Within r²SCAN, GaB3NPAs2 (Cm) is found to have a mass per unit volume of 4.854 g/cm3, a mean nearest-neighbour distance of 1.835 Å, a lattice parameter a of 6.655 Å, a cell length b of 6.622 Å, a lattice constant c of 5.629 Å and a β angle of the conventional unit cell of 125.0 deg. Within r²SCAN, Cd6Mg2Se5Te3 (P3m1) is found to have a mass per unit volume of 5.084 g/cm3, a mean nearest-neighbour distance of 2.670 Å, a lattice parameter a of 4.430 Å, a lattice constant c of 28.84 Å and a Mg-site bond length averaged over the 4 nearest neighbours of 2.667 Å. Within PBEsol, Pb3Zn2Sn3S8 (Cm) is found to have a mass per unit volume of 6.250 g/cm3, a mean nearest-neighbour distance of 2.668 Å, a lattice parameter a of 26.66 Å, a cell length b of 3.886 Å, a lattice constant c of 7.047 Å and a β angle of the conventional unit cell of 96.51 deg. Cs2HgSe2 (C2/m) was studied in PBEsol, where its mass per unit volume equals 4.927 g/cm3, its mean nearest-neighbour distance equals 2.928 Å, its lattice parameter a equals 15.89 Å, its cell length b equals 5.613 Å, its lattice constant c equals 4.723 Å and its β angle of the conventional unit cell equals 92.53 deg. Within r²SCAN, In5HfN6 (C2/m) is found to have a mass per unit volume of 8.933 g/cm3, a mean nearest-neighbour distance of 2.283 Å, a lattice parameter a of 5.793 Å, a cell length b of 9.943 Å, a lattice constant c of 5.750 Å and a β angle of the conventional unit cell of 110.1 deg. Within r²SCAN, MnBeSe2 (I-42d) (remark: not the ground state) is found to have a mass per unit volume of 4.375 g/cm3, a mean nearest-neighbour distance of 2.329 Å, a lattice parameter a of 5.613 Å, a lattice constant c of 10.69 Å and a Mn-site bond length averaged over the 4 nearest neighbours of 2.545 Å. Within HSE06, Li3MoO3Cl3 (R3) is found to have a mass per unit volume of 2.975 g/cm3, a mean nearest-neighbour distance of 2.120 Å, a lattice parameter a of 5.768 Å, a lattice constant c of 15.76 Å and a Cl-site bond length averaged over the 4 nearest neighbours of 2.458 Å. Within PBEsol, GaAl2As3 (P3m1) is found to have a mass per unit volume of 4.218 g/cm3, a mean nearest-neighbour distance of 2.457 Å, a lattice parameter a of 4.014 Å, a lattice constant c of 9.829 Å and an As-site bond length averaged over the 4 nearest neighbours of 2.458 Å.